{"compound": "In6Ba4O13", "space_group": "Iba2, orthorhombic", "method": "DFT (r2SCAN)", "number of electrons in occupied 5p states per Ba atom": 5.9, "Ba 5p-band center vs. VBM (occupied states) [eV]": -11.20, "number of electrons in occupied 5s states per In atom": 0.6, "In 5s-band center vs. VBM (occupied states) [eV]": -5.54, "number of electrons in occupied 5p states per In atom": 0.8, "In 5p-band center vs. VBM (occupied states) [eV]": -3.61}
{"compound": "Zn2HgK2H6", "space_group": "P-1, triclinic", "method": "DFT (r2SCAN)", "number of electrons in occupied 1s states per H atom": 1.6, "H 1s-band center vs. VBM (occupied states) [eV]": -1.92}
{"compound": "Ni2AuSn", "space_group": "Pmmn", "method": "DFT (r2SCAN)", "number of electrons in occupied 5p states per Sn atom": 3.1, "DOS-weighted average of E − EF over occupied Sn 5p states [eV]": -4.41}
{"compound": "PuK3P2S8", "space_group": "P21/c, monoclinic", "method": "r2SCAN+rVV10", "number of electrons in occupied 3p states per S atom": 4.7, "S 3p-band center vs. VBM (occupied states) [eV]": -2.95}